Computed values

Task: estimate the HSE06 ΔSCF on r2SCAN+rVV10 geometries result for an O atom (in C4H8O; bonded to C, and to Si of the surface) of reacted butanal (turned into C5H11O (with CH3 from the slab, on Si)) on amorphous SiO$_2$ surface with Si-CH$_3$ species at an areal density of 4.1 nm⁻² (coverage 0.69 per nm²) (remark: its lab check passed, but had no case like this; one small patch, and a learned potential made the glass; other products may be lower).
Answer: binding energy E$_b$ of the oxygen 1s level with respect to the vacuum level of the surface without adsorbates (calibrated to one measured line) 536.70 eV and ΔE$_B$(O 1s) relative to the substrate line -0.58 eV